Task: estimate the r2SCAN result for SrRuIrSi₂ in No. 119.
Answer: interband ε2 at 3 eV 12 and interband ε2 at 5 eV 7.0

Task: estimate the r2SCAN result for Ag₂TiTe₃O₁₂ in No. 12.
Answer: cell volume per atom 14.4 Å^3/atom